DFT results

Calculations on Pt5Hf3 [Pbam, #55] with vdW-DF-cx (remark: doubtful: the average over energy may be far from the value at the Fermi level itself, and can even change the other way) yield an electronic density of states near the Fermi level (within about 0.4 eV) of 0.487 states/eV per atom.
Calculations on Ni8Nb3Ta [P3m1, #156] (+1% (10-10) biaxial strain) with DFT-PBEsol yield an electronic density of states near the Fermi level (within about 0.4 eV) of 1.326 states/eV per atom, an energy relative to the unstrained structure of 2.861 meV atom⁻¹ and a direction-averaged in-plane stress σip (positive for tension) of 3.862 GPa.
With DFT-r2SCAN, we obtain for AuCrSc2C [Cmmm, #65] (parallel magnetic moments) an electronic density of states near the Fermi level (within about 0.4 eV) of 0.463 states/eV per atom, a spin polarization near the Fermi level of 4.88 % and a maximum site-projected spin moment of 2.216 Bohr magnetons.
Calculations on YAgAl [Pnma] with BLYP yield an electronic density of states near the Fermi level (within about 0.4 eV) of 0.669 states/eV per atom.
With DFT-HSE06, we obtain for In2Pu [Cmmm, #65] (+2.25% equibiaxial strain in (100), other strain components zero) (remark: not the ground state) an electronic density of states near the Fermi level (within about 0.4 eV) of 0.429 states/eV per atom.
With r²SCAN+rVV10, we obtain for WTiZrTe6 [P312, #149] an electronic density of states near the Fermi level (within about 0.4 eV) of 0.577 states/eV per atom.
With DFT-HSE06, we obtain for In2GaAs3 [C2/m] (+2% biaxial strain in the (001) plane, other dimensions held) an electronic density of states near the Fermi level (within about 0.4 eV) of 0.264 states/eV per atom.
Calculations on cubic Ti2MgO4 with LAK yield an electronic density of states near the Fermi level (within about 0.4 eV) of 0.595 states/eV per atom.